DFT (PBE) predicts that ZnHf(BO₃)₂ in P-31c has a computed Eg (direct) of 4.82 eV.
HSE06 hybrid DFT gives ordered GeSe₀.₅S₁.₅ in Pc a computed Eg (direct) of 3.28 eV.
HSE06 hybrid DFT gives Li2ZrS3 in C2/m a computed Eg (direct) of 2.28 eV.
HSE06 hybrid DFT predicts that Ra₂LaBiO₆ in I4/m has a computed Eg (direct) of 3.92 eV and a crystallographic density Dx of 8.55 g cm⁻³.
r²SCANh gives MnO in I-4m2 a computed Eg (direct) of 1.59 eV and a crystallographic density Dx of 4.57 g cm⁻³. When MnO (manganosite, Fm-3m) is measured, the density is 5.364 g/cm³ (printed as specific gravity).
HSE06 hybrid DFT predicts that LiBaPb2MgF9 in I4mm has a computed Eg (direct) of 6.28 eV and a crystallographic density Dx of 6.55 g cm⁻³.
HSE06 hybrid DFT gives H₂TeO₄ in P2₁/c a computed Eg (direct) of 3.84 eV.
HSE06 hybrid DFT gives Ir₂SiS₃ in P2₁ a computed Eg (direct) of 1.46 eV.